Calculated properties

r²SCAN predicts that Mg4Pt2In3 in C2/m has a real permittivity ε′ at 633 nm of -12 and an optical dielectric constant (imaginary part, 633 nm) of 21.
r²SCAN predicts that intermetallic SrCu₄Ag₈ in I4/mmm, no. 139 has a real permittivity ε′ at 633 nm of -14 and an optical dielectric constant (imaginary part, 633 nm) of 6.1.
r²SCAN predicts that Zr4PdAg in Cmmm has a real permittivity ε′ at 633 nm of -5.7 and an optical dielectric constant (imaginary part, 633 nm) of 31.
r²SCAN gives intermetallic MgZrZnIn in Pmmm, no. 47 a real permittivity ε′ at 633 nm of 5.2 and an optical dielectric constant (imaginary part, 633 nm) of 17.
r²SCAN gives intermetallic Mg₃In₂Sn in P4/mmm, no. 123 a real permittivity ε′ at 633 nm of -20 and an optical dielectric constant (imaginary part, 633 nm) of 41.
r²SCAN predicts that intermetallic Y₃ZnGa₂ in P-3m1, no. 164 has a real permittivity ε′ at 633 nm of 1.0 and an optical dielectric constant (imaginary part, 633 nm) of 28.
r²SCAN gives intermetallic Y₄IrPd₃ in Pmm2, no. 25 a real permittivity ε′ at 633 nm of -0.63 and an optical dielectric constant (imaginary part, 633 nm) of 17.
r²SCAN+rVV10 predicts that HfTe₂ (hafnium telluride) in P6₃mc, no. 186 has a real permittivity ε′ at 633 nm of -2.9 and an optical dielectric constant (imaginary part, 633 nm) of 12.
r²SCAN predicts that GeNb₃S₆ in P6₃/mcm, no. 193 has a real permittivity ε′ at 633 nm of 17 and an optical dielectric constant (imaginary part, 633 nm) of 7.4.
r²SCAN gives intermetallic Sc₂RhAu₆ in C2/m, no. 12 a real permittivity ε′ at 633 nm of 3.4 and an optical dielectric constant (imaginary part, 633 nm) of 23.
r²SCAN predicts that intermetallic Sr₂RuGa₆ in P-3m1, no. 164 has a real permittivity ε′ at 633 nm of -11 and an optical dielectric constant (imaginary part, 633 nm) of 20.
r²SCAN predicts that intermetallic Sr₂RhCu₃Ga₄ in P-4m2, no. 115 has a real permittivity ε′ at 633 nm of -14 and an optical dielectric constant (imaginary part, 633 nm) of 14.
r²SCAN gives B2 PdIn a real permittivity ε′ at 633 nm of -3.1 and an optical dielectric constant (imaginary part, 633 nm) of 5.2.
r²SCAN predicts that intermetallic ZrTi₃Ru₂ in P4/mmm, no. 123 has a real permittivity ε′ at 633 nm of 4.3 and an optical dielectric constant (imaginary part, 633 nm) of 32.
r²SCAN gives intermetallic SrLaIn₆ in P4/mmm, no. 123 a real permittivity ε′ at 633 nm of -22 and an optical dielectric constant (imaginary part, 633 nm) of 18.
r²SCAN gives CaRu2C2 in I4/mmm a real permittivity ε′ at 633 nm of 7.7 and an optical dielectric constant (imaginary part, 633 nm) of 9.2.